## tetragonal Fe₇Pt₃PdNi₃ (P4mm)
rev-vdW-DF2 results
net magnetic moment μ: 1.58 μB/atom